First-principles data

Sr3BSbN2 [Pm-3m], (111) surface; r2SCAN+rVV10 (remark: may be polar); γ_surf 1.09 J/m2
Zr3GeO8 [Fmm2]; hybrid DFT (HSE06); calculated bandgap 5.35 eV
CsGeOF [Pna2₁], (110) face; DFT (r2SCAN); γ_surf 0.18 J/m2
TiGaSb [P4/nmm]; DFT (r2SCAN); V/N 19.3 Å³ per atom
CuNi₁₂O₆(OH)₁₀F₄ [C2/m]; r2SCAN+U (remark: the magnetic order is undecided); maximum local magnetic moment 1.69 μ_B; magnetization 0.22 T; absolute value of the spin polarization at EF 100 %; energy of the lowest non-ferromagnetic order relative to the ferromagnetic state -46 meV per magnetic atom
Hf₃Co₂CuInSb₂ [Imm2], (010) face, non-spin-polarized; DFT (r2SCAN); γ_surf 1.84 J/m2
W₆Re₂AuC₇ [P6̄m2]; DFT (r2SCAN); V/N 11.1 Å³ per atom
Tl₃CaHgTa₃O₁₄ [R3̄m]; r2SCAN+rVV10; compression modulus 161 GPa